Simulation summary

[BEEF-vdW (VASP)] O2 on Os(0001) precovered with 1/4 ML O: O2 dissociation energy barrier ΔE‡ = 0.00 eV, dissociative adsorption energy of O2 = -3.56 eV, work function before O2 adsorption = 5.48 eV